compound; space group; theory; lowest optical phonon at the zone centre (negative if imaginary) [cm⁻¹]
W₆Cu₇; R-3m; PET-OMat-S (machine-learned potential); 73.68
ScSeF; C2/m; SevenNet-0+D3(BJ) (machine-learned potential); 77.70